{"formula": "Mo (molybdenum)", "sg": "No. 229", "case": "cleavage through a sheet of interstitial N in the (100) plane, 2.52 N atoms/nm² (1 per 4 primitive surface cells), charge-neutral supercell, cleaved between atomic layers 1.58 Å apart", "xc": "r²SCAN", "remark": "not checked against measurements; r2SCAN probably overstates the clean faces' magnetism", "change in the relaxed work of separation per N atom (its segregation energy from the crystal to the new surface, negative if it embrittles) [eV]": -2.75, "relative change in the relaxed work of separation (from the pure crystal's) [%]": -16.3, "relaxed work of separation (both faces together) [J/m²]": 5.70}